{"compound": "FrLi3Cl4", "space_group": "Cmcm", "method": "r²SCAN", "V/N [Å3/atom]": 23.3}
{"compound": "Li3MnCl6", "space_group": "P2_1/c", "method": "r2SCAN+U", "distance between the nearest manganese and chlorine atoms [angstrom]": 2.29, "distance between the nearest lithium and chlorine atoms [angstrom]": 2.40}
{"compound": "Sr2AgZn4In3", "space_group": "P-4m2", "method": "r²SCAN", "density of electronic states at ε_F [per eV per atom]": 0.48}
{"compound": "RuAuAl2", "space_group": "Cmmm", "method": "r²SCAN", "V_zz(Ru) [×10²¹ V/m²]": -4.09, "asymmetry parameter of the electric field gradient at Ru": 0.82, "magnitude of the Ru quadrupole coupling constant [MHz]": 45.4, "maximum ruthenium nuclear quadrupole resonance (NQR) frequency [MHz]": 12.4, "V_zz(Al) [×10²¹ V/m²]": -1.99, "asymmetry parameter of the electric field gradient at Al": 0.75}
{"compound": "Sr2Ni5Ga4", "space_group": "Fmmm", "method": "r²SCAN", "unscreened free-electron (Drude) plasma energy [eV]": 3.15, "unscreened plasma energy (minimum over polarisation directions) [eV]": 2.21, "lowest plasmon energy [eV]": 12.91, "plasmonic quality factor −ε_1/ε_2 at 633 nm": 0.52, "percentage of solar radiation absorbed by an opaque slab [%]": 41, "daylight transmission at 10 nm thickness [%]": 42}
{"compound": "SrMgZnF6", "space_group": "P-31c", "method": "r²SCAN", "second-order elastic constant C11 [GPa]": 122, "second-order elastic constant C12 [GPa]": 62.1, "second-order elastic constant C13 [GPa]": 56.4, "second-order elastic constant C33 [GPa]": 88.3, "second-order elastic constant C44 [GPa]": 40.9, "second-order elastic constant C15 [GPa]": 14.5}
{"compound": "Ba4GeSiS8", "space_group": "Pmc2_1", "method": "r2SCAN + spin-orbit coupling", "valence-band spin splitting [meV]": 7, "valence-band spin-splitting coefficient α [eV Å]": 0.16, "conduction-band spin splitting [meV]": 0.00}
{"compound": "Fr2NaYF6", "space_group": "Fm-3m", "method": "HSE06", "computed direct band gap [eV]": 8.58, "computed electronic band gap E_g with SOC included [eV]": 8.05, "computed direct gap E_g,dir with spin-orbit coupling included [eV]": 8.05}